First-principles data

- LaNi₄O(AsO₃)(AsO₄)₂ (space group #1): r²SCAN formation energy -1.52 eV/atom
- KCu₃Te₂ (space group #12): r2SCAN+rVV10 density 5.90 g/cm³, energy above competing phases 25 meV/atom, cohesive energy 3.44 eV/atom
- malayaite (CaSnSiO₅): r²SCAN formation energy -2.75 eV/atom
- ScGe₂(111) slab (space group #63): r²SCAN adsorption energy of whole NH3 in r2SCAN -1.03 eV
- Ba3W2O9 (space group R-3c): HSE computed least direct gap 5.18 eV, computed band gap with spin-orbit coupling 5.09 eV, density 7.31 g/cm³, energy above competing phases 11 meV/atom
- AgZn₃InS₅ (space group #1): r2SCAN+rVV10 volume 21.2 Å³/atom
- AlB2 (space group P6/mmm): GGA-PBEsol density 3.18 g/cm³, energy above competing phases 2 meV/atom, states at Fermi level 0.12 per eV per atom; vs experimental value: density 3.19 g/cm³ (hexagonal, X-ray)
- Pu2In3Bi3 (space group Pmmm): r²SCAN density 10.94 g/cm³, energy above competing phases 12 meV/atom, cohesive energy 3.00 eV/atom, states at Fermi level 0.64 per eV per atom
- MnPd8Te2 (space group C2/m): r²SCAN volume 16.4 Å³/atom
- Y₃Pt₇Si₄(112) slab (space group #12): RPBE adsorption energy of H by RPBE -0.23 eV, adsorption energy of S by RPBE -1.334 eV, adsorption energy of H less that of S by RPBE 1.11 eV
- PbSc₂O₂ (space group #139): r2SCAN+rVV10 density 6.35 g/cm³, energy above competing phases 36 meV/atom, cohesive energy 6.16 eV/atom, states at Fermi level 0.18 per eV per atom
- Ca₂Pt₇AlP₃ (space group #119): r²SCAN formation energy -1.01 eV/atom